When the reaction Ga* + 3 F* + 3 C2H6(g) → Ga vacancy + Ga(C2H5)3(g) + 3 HF(g) at a top Ga atom (originally bonded to 3 F and 2 O) on fluorinated β-Ga2O3 (010) surface with an F coverage of 11.6 nm⁻² (surface unit cell of 1.37 nm²) is calculated with HSE06-D3(BJ)//r²SCAN+rVV10 (remark: r2SCAN+rVV10 missed its lab check on which materials etch; the surface is metastable, as it has a lower form), the overall ΔE per removed atom is 7.24 eV.
When an isolated pair of neutral Ag and Lu atoms (lowest electronic state found, classical scattering by the repulsive part of the potential, by centre-of-mass energy) is calculated with scalar-relativistic r²SCAN (remark: not checked against measurements), the momentum-transfer cross section at 100 eV is 4.99 Å², the momentum-transfer cross section at 300 eV is 3.27 Å², the momentum-transfer cross section at 1000 eV is 1.93 Å² and the momentum-transfer cross section at 3000 eV is 1.10 Å².
When monoclinic (P21/c) HfO2 with Ti on 12.5% of the cation sites (clamped to the polar phase's (001) plane at +2% biaxial strain, in its own lowest orientation, one quasi-random Hf28Ti4O64 cell) is calculated with r²SCAN+rVV10, the mean net Bader charge of Ti is 2.35 e, the mean net Bader charge of Hf is 2.72 e and the mean net Bader charge of O is -1.34 e.
We ran PBE0-D3(BJ) on gaseous Li(C5Me5) and found that its dipole moment μ is 3.34 D, its ε_HOMO is -5.20 eV, its calculated E_gap (HOMO-LUMO) is 4.41 eV, its zero-point vibrational energy (ZPVE) is 584.8 kJ mol⁻¹, its molar entropy under standard conditions of pressure, 298 K is 442 J/(mol K) and its harmonic ν̃ of the most intense IR band is 3024 cm-1.
We ran ωB97M-V//ωB97X-D3(BJ) on gaseous Ru(allyl)Br(CO)2 (name: (allyl)bromodicarbonylruthenium) and found that its ground state multiplicity M is 1.
When the aqueous cleavage of the Si-O bond of Si(CH2NH2)(OH)2-OSiH3 (a cluster model of a low-k film or a silane's monolayer) by HF2⁻ (explicit solvation by 3 further H2O, 1 mol dm⁻³ etchant, by an associative mechanism) is calculated with ωB97M-V/C-PCM//B3LYP-D4 (remark: this method missed its lab check), the largest free energy barrier at 25 °C measured from the reactants or any preceding minimum is 43.3 kJ mol⁻¹ and the per-bond log10 TST rate (rate in s⁻¹) for 1 M etchant at T = 25 °C is 5.2.
We ran LAK ΔSCF on r²SCAN geometries on an O atom (of a hydroxyl; neighbours Zn at 2.05 Å (which has 4 O), In at 2.21 Å (6 O), Zn at 2.30 Å (5 O); H at 0.996 Å; 1.0 Å from the defect) at interstitial H (charge +1; as a hydroxyl; nearest metals Zn at 2.4 Å, In at 2.7 Å, In at 2.7 Å, Zn at 2.8 Å and In at 2.9 Å) in a-In-Zn-O (cation ratio In:Zn = 2:1) (remark: a learned potential made the glass; includes a lasting rearrangement of the glass; without the cell's charged background, about 0.2 eV higher per unit of positive charge) and found that its O 1s core-level shift (CLS) from the mean O binding energy in the pristine film is 1.45 eV.
We ran DFT (r2SCAN) on wurtzite GaN with Ca on 6.25% of the cation sites and compensating vacancies on 2.08% of the N sites (stress-free, one quasi-random Ga45Ca3N47 cell, single domain) (remark: not checked against measurements) and found that its C11 is 306 GPa, its C12 is 117 GPa, its C13 is 92 GPa, its C33 is 329 GPa and its C44 is 83 GPa.
When C substituting for O in alpha-quartz SiO2 (space group P3221) (charge state 0, total spin 1, approximate point group C1) is calculated with r²SCAN on HSE06 geometries (remark: such values missed their lab check; not corrected for spin contamination), the spin-spin contribution to the zero-field splitting D is 24591 MHz and the absolute value of the rhombic ZFS parameter E (spin-spin part) is 253 MHz.
When O on Se's site next to a vacancy of Se in 2H-WSe2 (space group P63/mmc) (2H polytype, at the measured lattice, charge 0, atom: W with 1 O at 2.05 Å and 4 Se at 2.53 to 2.54 Å, 2.1 Å from the defect) is calculated with DFT (r2SCAN), the ground-state q_Bader(W) is 1.10 e and the change in W Bader charge relative to the perfect crystal is 0.00 e.
When a regular In-O bond near the interface of amorphous Al2O3 on amorphous InGaZnO4 (3.3 Å into the amorphous InGaZnO4 from interface 2, total charge 0, reaction: In-O + NH3 → In-NH2 + H-O) is calculated with r²SCAN + transition-state theory with a kT/h prefactor (remark: one path at one site in one model; not checked against measurements), the log10(k_forward [s⁻¹]), ZPE included, at 125 °C is 1.3, the log10(k_forward [s⁻¹]), ZPE included, at 400 °C is 6.3, the zero-point-corrected log10 of the reverse reaction rate in s⁻¹ at 125 °C is 6.9 and the zero-point-corrected log10 of the reverse reaction rate in s⁻¹ at 400 °C is 9.6.
We ran PBE0-D3(BJ)/SMD//B3LYP-D4 on the aqueous cleavage of the Ti-N bond of Ti(OH)3-NHTi(OH)3 (a cluster model of the oxidised surface of a nitride of Ti) by HBr (3 further explicit waters, etchant at 1 mol/L, its parts already together, a path on which the metal first binds the new group) (remark: this method missed its lab check; the vibrations don't confirm a saddle; includes the metal's uptake of water; the metal may hold too few waters; forms with a further bridge, which can be much lower, were left out) and found that its ΔG‡(TS1) vs. separated reactants (Ti–Br formation, 25 °C) is -29.4 kJ mol⁻¹.